Computed values

Compound & Symmetry & Case & Method & Computed band gap E_g [eV] \\
\hline
hexagonal intermetallic La3Rh2PtSn3 & P-62m, no. 189 & - & DFT (r2SCAN) & 0.00 \\
orthorhombic intermetallic Ir3Zn & Imm2, no. 44 & - & DFT-PBEsol & 0.00 \\
Ta5Ga3 & I4/mcm & (100) surface, 10.2 Å film & hybrid DFT (HSE06) & 0.00 \\
(0 0 1) orthorhombic intermetallic Nb11W surface & Immm, no. 71 & 4.9 Å film & DFT-PBEsol & 0.00 \\
SnHg3S4 & I-42m & (100) surface, 6.0 Å film & DFT (r2SCAN) & 2.02 \\
(10-10) trigonal intermetallic PdNi2Au3Sn6 surface & P-3m1, no. 164 & 10.7 Å film & HSEsol & 0.00 \\
NbAu2 & Cmcm & (001) surface, 7.2 Å film & DFT (LDA) & 0.00 \\
orthorhombic MnSiGe & Fmm2, no. 42 & - & DFT-PBEsol & 0.00 \\